Computed values

Q: What does SevenNet-0 (machine-learned potential) give for Mg2SiTe3Se (space group Cm, No. 8) (remark: doubtful: it relaxed to a cell whose proportions differ from the given one's by over 8%)?
A: The volume is 32.4 Å³ per atom.

Task: estimate the DFT (r2SCAN) result for As5AlN3P3 (space group P3m1).
Answer: volume 20.5 Å³ per atom